First-principles data

We ran HSE06 on r2SCAN geometries on an O atom (bonded to 3 In and 1 Zn; 2.47 Å from the defect) at an O vacancy holding one H (charge +1; as H on metal; the missing O was bonded to 3 In and 1 Zn; nearest metals In at 1.9 Å, In at 2.5 Å, Zn at 2.6 Å, In at 2.7 Å and In at 3.3 Å) in non-crystalline In–Ga–Zn oxide with [In]:[Ga]:[Zn] = 2:1:1 (remark: such values missed their lab check; a learned potential made the glass; includes a lasting rearrangement of the glass) and found that its ¹⁷O quadrupolar coupling constant C_Q is -3.81 MHz. We ran r2SCAN+rVV10//rev-vdW-DF2 on the reaction H2* + Cl* → HCl* + H* on Mo/N-terminated β-Mo2N(001) (remark: the same calculation in rev-vdW-DF2 missed its lab check) and found that its activation barrier with respect to the separately adsorbed reactants is 1.84 eV. When gaseous TiF3(NH2) (name: amidotrifluorotitanium) is calculated with r2SCAN-D4//ωB97X-D3(BJ) (remark: not checked against measurements), the vertical IE is 10.65 eV, the adiabatic ionization energy (AIE) is 9.96 eV, the E(neutral) − E(anion) with both at the neutral equilibrium geometry is 0.27 eV, the EA_ad is 0.70 eV and the vertical detachment energy of the anion is 1.37 eV. We ran optB88-vdW//rev-vdW-DF2 on the reaction EtCpH* → (EtCp)* + H* on Al-terminated RuAl(100) (EtCpH: 1-ethylcyclopentadiene) (remark: the same calculation in rev-vdW-DF2 missed its lab check) and found that its activation energy from the adsorbed reactant is 0.59 eV and its transition-state energy referenced to the vapour-phase reactant is -0.98 eV. We ran B3LYP-D4/C-PCM on the first intermediate in the aqueous cleavage of the Si-O bond of Si(OSiH3)F2-OSiH3 (a cluster model of SiO2) by acid hydrolysis with H3O⁺ (3 further explicit waters, etchant at 1 mol/L, associative path; at this point: adduct) and found that its r(Si–O_leaving) is 1.629 Å. We ran optB88-vdW//r2SCAN+rVV10 on the reaction [C2H3O2]* + MoO2Cl2 → Cl* + [C2H3O2]MoO2Cl* at a full inhibitor layer of acetic acid (bound by AcOH → C2H3O2* + ½ H2; 7.6 per nm²), less one molecule per cell, on bare ruthenium(0001) (surface cell area 1.57 nm²) (remark: not checked against measurements; the top may be a constrained point on the way into the layer) and found that its ETS relative to the separated reactants is -0.58 eV. We ran r²SCAN on Ga on In's site next to interstitial O in bixbyite In2O3 (Ia-3) (charge +2, on the In site with 6 O at 2.13 to 2.23 Å, atom: Ga with 5 O at 1.89 to 2.01 Å, part of the defect) and found that its net Bader charge on Ga in the ground state is 1.92 e. We ran HSE on B2 AgMg (remark: not checked against measurements) and found that its Fermi surface area (both spin channels included) is 33.3 Å⁻², its average carrier speed at the Fermi level is 15.3 ×10⁵ m/s and its N(EF) is 0.250 states/(eV atom).